{"formula": "cubic diamond (C)", "case": "+1.6% (001) biaxial strain, out-of-plane dimension fixed", "xc": "AIREBO (force field)", "energy relative to the unstrained cell [meV/atom]": 10.59, "mean in-plane stress, positive in tension [GPa]": 18.07}
{"formula": "Pb2SnS3", "sg": "I4/mmm, no. 139", "xc": "MACE-MPA-0 (machine-learned potential)", "formation energy [eV/atom]": -0.5}